1. amorphous InGaZnO<sub>4</sub> quenched at 3 K/ps, In atom (neighbours O at 2.14, 2.15, 2.18, 2.22, 2.31 and 2.52 Å; nearest metal Zn at 3.03 Å; 2.76 Å from the defect) at interstitial H (charge 0; as H on metal; nearest metals In at 2.0 Å, Ga at 2.1 Å, Ga at 2.7 Å, Ga at 2.7 Å and In at 2.8 Å): LAK on r2SCAN geometries (remark: a learned potential made the glass; the structure isn't a minimum in HSE06; this form is never the stable one in HSE06) spin-up minus spin-down s-electron count in the atomic PAW sphere -0.002 electrons, p component of the local spin magnetization in the PAW sphere -0.002 electrons, d-orbital spin population in the atom's PAW sphere -0.001 electrons
2. gas-phase dissociative electron attachment e⁻ + TiCl2(NMe2) → TiCl(NMe2)⁻ + Cl: PBE0-D3(BJ)//ωB97X-D3(BJ) (remark: not checked against measurements; a ground state's spin is unsure) thermochemical onset at 0 K 4.28 eV
3. Si<sub>3</sub>N<sub>4</sub>/Al<sub>0.25</sub>Ga<sub>0.75</sub>N (polar faces), N atom (bonded to 2 Si at 1.64 to 1.65 Å with an angle of 151°; 3.8 Å from the defect's centre; 1.7 Å into the amorphous Si3N4 from the interface at the N face (000-1) of Al0.25Ga0.75N) at an N vacancy (charge -1; 1.4 Å into the amorphous Si3N4 from the interface at the N face (000-1) of Al0.25Ga0.75N) in a stack: HSE06 ΔSCF (remark: atoms' shifts narrowly missed their lab check; one small model of the interface) N 1s CLS vs. the same atom with the defect absent -2.55 eV
4. transition state of the gas-phase ligand exchange TiI4 + Al(N(CH3)2)3 → Ti(N(CH3)2)I3 + Al(N(CH3)2)2I, singlet path: ωB97X-D3(BJ) absolute frequency of the imaginary mode 64 cm^-1, net Hirshfeld charge on the first reactant moiety 0.18 e
5. wurtzite AlN with 8.33% Gd on the cation sublattice, stress-free, one quasi-random Al44Gd4N48 cell, uniform polarization reversal through the layered hexagonal structure: r2SCAN+rVV10 spontaneous polarization P<sub>s</sub> (half the switched charge along c) 127.3 μC/cm², average displacement of the anions with respect to the cations 1.169 Å, path-averaged Z* per anion -2.98 e
6. Si(100)-(2×1) with one Si–OH and one Si–H per dimer and all Si–OH sites along the same edge of the row, reaction Si-H* + Ru(EtCp)2 → Si-Ru(EtCp)* + EtCpH (Ru(EtCp)2 = bis(ethylcyclopentadienyl)ruthenium) at a full inhibitor layer of (dimethylamino)trimethylsilane (bound by SiMe3(NMe2) + H* → SiC3H9* + C2H7N; 3.4 per nm²), 1.18 nm² cell, gas at 10 Pa: transition-state theory on optB88-vdW//r2SCAN+rVV10 (remark: not checked against measurements; crowded by its periodic images; from a constrained structure, not a true saddle; with estimated vibrations) log10 k<sub>fwd</sub> (k<sub>fwd</sub> in s⁻¹, adsorbed reactant) at 250 °C -64.0
7. h-BN, Fe substitutional on B: r2SCAN+rVV10 (remark: this charge state isn't settled) Bader charge of the Fe atom in charge state +2 1.53 e, Bader charge of the Fe atom in charge state +1 1.43 e
8. SiHOH* dissociation to OH* + SiH* on Si-terminated MoSi<sub>2</sub>(112) (tetragonal phase): harmonic transition-state theory on r2SCAN+rVV10//rev-vdW-DF2 (remark: the same calculation in rev-vdW-DF2 missed its lab check on barriers; the surface itself rearranges) common logarithm of the rate constant of the back reaction in s⁻¹ per site, at 300 °C and unit coverages 4.9
9. Rh2Si [Pnma], Rh vacancy, site of multiplicity 4 and symmetry .m., lowest such form found: PBEsol + dilute-defect thermodynamics with r2SCAN vibrations (remark: the same calculation in r2SCAN missed its lab check on diffusion in compounds) log₁₀ of the thermal-equilibrium defect concentration per lattice site at 400 °C at exact stoichiometry -11.6, log₁₀ of the thermal-equilibrium defect concentration per lattice site at 400 °C for an 0.2 at.% Rh excess -14.5, log₁₀ of the thermal-equilibrium defect concentration per lattice site at 400 °C for an 0.2 at.% Si excess -6.7
10. freestanding (110)-oriented rutile TiO<sub>2</sub> (P42/mnm) film 4 cation layers thick, 2×1 cell, with 1 NH3 taken up on each face per 38 Å² cell: one-shot HSE06 on r2SCAN+rVV10 orbitals and geometries (remark: not checked against measurements) surface energy σ (mean of both faces, relative to the crystal and free NH3 at 0 K) 0.09 J/m², binding energy per adsorbed NH<sub>3</sub> relative to the pristine film (negative for favorable binding) -0.885 eV
11. AlHf [Cmcm], vacancy-mediated Hf self-diffusion jump, 4.12 Å jump with fractional vector 0, -0.33, 0.5: RPBE + a wind-force scattering model (remark: the same calculation in r2SCAN missed its lab check; its sign is often wrong in transition metals) electromigration wind-force coefficient K, Z*<sub>wind</sub> × ρ, with j parallel to the jump vector (negative = force in the direction of electron flow) -231 micro-ohm cm
12. near-interfacial V_O defect containing 2 added F atoms, a-HfO<sub>2</sub> on a-In<sub>3</sub>GaZn<sub>2</sub>O<sub>8</sub>, 6.4 Å into the amorphous In3GaZn2O8 from interface 1: DFT-r2SCAN (remark: one site in one model; not checked against measurements) total energy gain from adding 2 free F atoms, charge state 0 throughout 8.97 eV